DFT results

the reaction Zn(C2H5)2* + MoOF4* → Zn(C2H5)2F* + MoOF3* on Mo(110) by harmonic transition-state theory on optB88-vdW//rev-vdW-DF2 (remark: the same calculation in rev-vdW-DF2 missed its lab check on barriers; a bond is so stretched that an adsorbate may be little more than its pieces; the barrier may be too low, as DFT didn't follow the whole path) -> log10 of the backward rate constant in s⁻¹ (300 °C, per site at unit coverages) 6.5